Simulation summary

Calculations on an O atom (bonded to 3 Ga; 2.89 Å from the defect) at an O vacancy (charge 0; the missing O was bonded to 1 In, 1 Ga and 2 Zn; nearest metals Ga at 1.5 Å, Zn at 1.5 Å, Zn at 2.3 Å, In at 2.7 Å and Ga at 3.4 Å) in amorphous In-Ga-Zn oxide (In:Ga:Zn = 1:3:2) with r2SCAN (remark: such values missed their lab check; a learned potential made the glass) yield a ¹⁷O quadrupole coupling constant (C_Q) of 6.12 MHz and an EFG tensor asymmetry of 0.26.